We ran r2SCAN + dilute-defect thermodynamics on interstitial Al in Zr3Al in Pm-3m (remark: not checked against measurements; a host atom left its site as it relaxed) and found that its E$_{f}$,eff (low T, stoichiometric composition) is 3.90 eV.

We ran RPBE + Boltzmann transport on gamma TiAl (remark: the same calculation in r2SCAN missed its lab check) and found that its ρ$_{a}$(373 K), phonon-limited is 21.6 μΩ·cm, its ρ$_{ph}$ along the c axis at 373 K is 38.5 μΩ·cm and its average electrical resistivity over crystal directions at 373 K, phonon scattering only is 25.3 μΩ·cm.

We ran RPBE ΔSCF on r2SCAN+rVV10 geometries on a C atom (bonded to O and Cr; one of 6 alike) of gaseous hexacarbonylchromium (Cr(CO)6) (isolated gas-phase molecule) and found that its C 1s photoelectron peak position on a vacuum-referenced binding-energy scale calibrated with one experimental line is 293.22 eV and its C 1s XPS peak shift in binding energy, referenced to C with 4 bonded H neighbours in CH$_{4}$ vapour is 2.38 eV.

When SiBrCl$_{3}$ adsorbed on the Si-terminated Mo$_{3}$Si(110) surface is calculated with rev-vdW-DF2 (remark: this method missed its lab check; an adsorbed state has a lower form, perhaps behind a barrier), the adsorption energy, with more negative values meaning stronger binding is -0.51 eV and the formation energy relative to HCl(g), SiH$_{4}$(g), HBr(g) and H$_{2}$(g) is -3.62 eV.